HSE06 run on amorphous SnO2, interstitial O, mean over sites (remark: this method missed its lab check; a learned potential made the glass; often inside a band) finished: vertical trap level above the valence band edge for q = -1 → -2 = 3.26 eV, vertical CTL (-1 → -2) depth from the CBM = -0.96 eV
r²SCAN+rVV10 run on amorphous In38Zn34Hf28 oxide (remark: a learned potential made the glass; this method failed its lab check; its conductivities tend to be low) finished: thermal conductivity at 100 K from Allen-Feldman theory = 0.436 W m-1 K-1, thermal conductivity at 150 K from Allen-Feldman theory = 0.580 W m-1 K-1, thermal conductivity at 200 K from Allen-Feldman theory = 0.682 W m-1 K-1, thermal conductivity at 250 K from Allen-Feldman theory = 0.753 W m-1 K-1, thermal conductivity at 400 K from Allen-Feldman theory = 0.861 W m-1 K-1, thermal conductivity at 500 K from Allen-Feldman theory = 0.893 W m-1 K-1
r²SCAN+rVV10 run on amorphous Si67H33 at 2.182 g/cm³ (remark: a learned potential made the glass) finished: elastic modulus = 86.332 GPa, average number of nearest neighbors per atom = 4.000, avg. bond length = 2.323 angstrom, E_form = 0.224 eV/atom, p = 5.010 GPa
r²SCAN with HSE06's shift run on a-Ge0.34S0.66 (remark: a learned potential made the glass) finished: n at 1550 nm = 2.140
HSE06 run on a-O-Al-Hf (25 at.% Al and 12.5 at.% Hf, balance O), electrons trapped by the film itself, mean of the individual site values (remark: this method failed its lab check; a learned potential made the glass) finished: effective correlation energy U for charge state -1 = 0.01 eV
r²SCAN+rVV10 run on a-In0.66Zn0.16Ga0.11Sn0.07O1.46 (remark: a learned potential made the glass) finished: Cahill-Pohl lower limit to the thermal conductivity at 300 K = 0.92 W m-1 K-1, high-temperature amorphous limit of thermal conductivity (Cahill–Pohl) = 1.0 W m-1 K-1, longitudinal wave velocity = 5.09 km/s, shear wave velocity = 2.55 km/s
r²SCAN+rVV10 run on a-Ge0.2Si0.16Sb0.07Se0.57 (remark: a learned potential made the glass) finished: harmonic lattice specific heat CV at 100 K = 0.220 J/g·K, harmonic lattice specific heat CV at 150 K = 0.267 J/g·K, harmonic lattice specific heat CV at 200 K = 0.293 J/g·K, harmonic lattice specific heat CV at 250 K = 0.308 J/g·K, harmonic lattice specific heat CV at 300 K = 0.318 J/g·K, harmonic lattice specific heat CV at 400 K = 0.328 J/g·K
r²SCAN with HSE06's shift run on a-Ge0.15Te0.18Se0.67 (remark: a learned potential made the glass) finished: n at 1550 nm = 2.839
r²SCAN+rVV10 run on a-Hf0.47Zr0.4Ti0.13O2 (remark: a learned potential made the glass; this method failed its lab check; its conductivities tend to be low) finished: κAF at 300 K = 0.952 W m-1 K-1, thermal diffusivity κ/(ρc) at 300 K = 0.360 mm²/s
r²SCAN+rVV10 run on amorphous Si95B5 oxynitride with 95% N (remark: a learned potential made the glass) finished: ρ = 2.99 g cm⁻³
r²SCAN+rVV10 run on a-InZnOx (In:Zn = 86:14) (remark: a learned potential made the glass) finished: ρ = 6.792 g cm⁻³, elastic modulus = 102.402 GPa, mean coordination of the cations = 5.414, avg. bond length = 2.141 angstrom, E_form = -1.739 eV/atom
r²SCAN+rVV10 run on amorphous Al70Ta30 oxide (remark: a learned potential made the glass) finished: ρ = 5.151 g cm⁻³, elastic modulus = 131.209 GPa, mean coordination of the cations = 4.940, avg. bond length = 1.869 angstrom, E_form = -3.137 eV/atom